formula & symmetry & system & theory & total energy minus that of the Imm2 configuration in which 40% of pairs are unlike [meV/atom] \\
\hline
orthorhombic InGa$_3$AlAs$_5$ & Imm2 & Imm2 order with 20% unlike pairs & GFN1-xTB (tight binding) & -20.40 \\